Simulation summary

compound & system & functional & net spin moment inside the atomic spheres of the TiH at 8.8 fs [μ_B] & net spin moment inside the atomic spheres of the TiH at 19.1 fs [μ_B] & net spin moment inside the atomic spheres of the TiH at 29.49 fs [μ_B] & net spin moment inside the atomic spheres of the TiH at 42.99 fs [μ_B] & net spin moment inside the atomic spheres of the TiH at 60.99 fs [μ_B] & net spin moment inside the atomic spheres of the TiH at 81.99 fs [μ_B] \\
\hline
H-modified TiN(100) (8.4 H nm⁻² added to the bare surface) & recoil ejection of TiH from the surface, outward-normal kick to TiH (4× Ti-N, 1× Ti-H surface bonds, Ti at −2.78 Å relative to the highest atom), 0.71 nm² cell area, 0 K, one trajectory, 8.8 eV recoil & r2SCAN molecular dynamics & 0.00 & 0.98 & 1.40 & 1.72 & 1.98 & 2.05 \\